crystal	space group	case	functional	remark	result
CsScMnI6	P312	-1.5% biaxial strain in the (0001) plane	B1WC	-	magnetic moment 0.56 μB/atom
Cr2C	I4/mcm, #140	lattice fixed to that of Cr2B	PBEsol	-	density of states within about 0.2 eV of the Fermi level 0.879 states/eV per atom
ZrCoSi	Pnma, #62	+1.5% (100) biaxial strain	r2SCAN	-	longest distance from Co to its first shell of neighbours 2.532 Å; strain normal to the (100) plane -0.964 %
CdTeO4	Pmn21, #31	-	MACE-MPA-0 (machine-learned potential)	without LO-TO splitting	highest zone-center phonon 772 cm-1
Mg2LaAs2	P-3m1, #164	+1.5% (0001) biaxial strain	revTPSS	-	density of states within about 0.2 eV of the Fermi level 0.375 states/eV per atom
Ti3S5	C2/c, #15	-	r2SCAN	doubtful: the average over energy may be far from the value at the Fermi level itself, and can even change the other way	density of states within about 0.4 eV of the Fermi level 0.639 states/eV per atom
TaNbVWTe8	Cm, #8	+4.5% (100) biaxial strain	r2SCAN+rVV10	-	longest distance from V to its first shell of neighbours 2.785 Å; strain normal to the (100) plane -5.422 %
CaPdSi2Ge	I4mm	on the lattice of CaPdGa2Ge	HISS	-	density of states within about 0.2 eV of the Fermi level 0.192 states/eV per atom
Zr2MnIn	P4/mmm, #123	-	PET-OMat-S (machine-learned potential)	-	elastic constant C44 23.46 GPa; Poisson's ratio (Hill average) 0.351; longitudinal speed of sound in a polycrystal 4.468 km/s; transverse speed of sound in a polycrystal 2.141 km/s; elastic Debye temperature 266.9 K
Sn2SiGe2	R3m, #160	-	optB88-vdW	-	density of states within about 0.2 eV of the Fermi level 0.084 states/eV per atom
CsY5S8	C2/m, #12	under biaxial strain of -3.6% in the (001) plane, other dimensions fixed	r2SCAN	-	calculated smallest direct gap 2.515 eV
Si5GeSb8	Cc, #9	-	r2SCAN	-	calculated band gap 0.00 eV